At the TPSS level, PdPt2Au2Ag [Amm2, No. 38] (remark: doubtful: it includes the strain energy of another functional's geometry) shows an energy of mixing from Pt3Au2Ag and Pd3Au2Ag in the Amm2 structure of 6.889 meV/atom.